Computed values

## TlAuNP in R3m, no. 160, at 3 GPa
PBE+D3(BJ) results
DOS at E_F: 0.578 states/eV per atom
average band velocity magnitude at E_F: 5.581 10⁵ m/s

## ordered Mg0.75Zn0.25O in P4/mmm, no. 123
LDA results
calculated energy gap: 2.8 eV